Simulation summary

AlNTi2 (space group P6_3/mmc, hexagonal), tantalum-on-aluminum substitution, 1 in 8 by r²SCAN -> lattice parameter along the a axis 2.972 angstrom, cell parameter along the c axis 13.74 angstrom, ⟨dNN⟩ (dopant site, 12-fold coordination) 2.920 angstrom, relative change in volume per atom 0.463 %
Ge2SeTe (space group Pmc2_1, orthorhombic) by r2SCAN+rVV10 -> lattice parameter along the a axis 3.977 angstrom, lattice parameter b 4.604 angstrom, cell parameter along the c axis 11.37 angstrom, ρ 5.612 g/cm³, average nearest-neighbour interatomic distance 2.601 angstrom, average interlayer distance d 5.686 angstrom
CrF2O2 (space group P2_1/c, monoclinic), sulfur-on-oxygen substitution (site 1 of 2), 1 in 16 by r2SCAN+rVV10 (remark: doubtful: a label or description may not fit the structure that was computed) -> lattice parameter along the a axis 7.982 angstrom, lattice parameter b 4.280 angstrom, cell parameter along the c axis 8.344 angstrom, mean distance between the dopant and the closest atom 1.976 angstrom, relative change in volume per atom 3.788 %
CoFe4Ge2 (space group R-3m, rhombohedral), aluminum-on-iron substitution (next to 3 Co, 7 Fe and 4 Ge), 1 in 16 by r²SCAN -> lattice parameter along the a axis 4.067 angstrom, cell parameter along the c axis 17.91 angstrom, ⟨dNN⟩ (dopant site, 14-fold coordination) 2.711 angstrom, relative change in volume per atom 0.692 %
SSe9Sn3Ti2 (space group P1, triclinic), bromine-on-selenium substitution (site 6 of 9), 1 in 18 by rVV10 -> lattice parameter along the a axis 3.783 angstrom, lattice parameter b 7.141 angstrom, cell parameter along the c axis 14.74 angstrom, ⟨dNN⟩ (dopant site, 3-fold coordination) 3.001 angstrom, relative change in volume per atom 1.565 %
Ga2NTi6 (space group P4/mmm, tetragonal), mercury-on-gallium substitution, 1 in 8 by r²SCAN -> lattice parameter along the a axis 4.090 angstrom, cell parameter along the c axis 8.010 angstrom, ⟨dNN⟩ (dopant site, 12-fold coordination) 2.943 angstrom, relative change in volume per atom 0.695 %
Ge7S2Se4Te (space group R3m, rhombohedral) by r²SCAN -> lattice parameter along the a axis 3.917 angstrom, cell parameter along the c axis 74.39 angstrom
Cd3HgTe6Zn2 (space group P3m1, trigonal) by r²SCAN -> lattice parameter along the a axis 4.528 angstrom, cell parameter along the c axis 22.31 angstrom
Hg3ZnTe4 (space group Amm2), As substituting for Te (next to 3 Hg and 1 Zn), 12.5% As by r²SCAN -> lattice parameter along the a axis 4.510 angstrom, lattice parameter b 9.002 angstrom, cell parameter along the c axis 12.79 angstrom, ⟨dNN⟩ (dopant site, 4-fold coordination) 2.537 angstrom, relative change in volume per atom -3.629 %
Ga3In5Se6Te2 (space group P1, triclinic) by r2SCAN+D3(BJ) -> lattice parameter along the a axis 4.006 angstrom, lattice parameter b 8.752 angstrom, cell parameter along the c axis 13.82 angstrom
H6HfK2 (space group P-62m, hexagonal), sodium-on-potassium substitution, 1 in 12 by HSE -> lattice parameter along the a axis 6.298 angstrom, cell parameter along the c axis 3.262 angstrom, ⟨dNN⟩ (dopant site, 9-fold coordination) 2.625 angstrom, relative change in volume per atom -1.537 %
LiO3Ta (space group P-1, triclinic), nitrogen-on-oxygen substitution (site 2 of 3), 1 in 18 by HSE -> lattice parameter along the a axis 5.083 angstrom, lattice parameter b 5.176 angstrom, cell parameter along the c axis 5.331 angstrom, ⟨dNN⟩ (dopant site, 3-fold coordination) 2.076 angstrom, relative change in volume per atom 0.022 %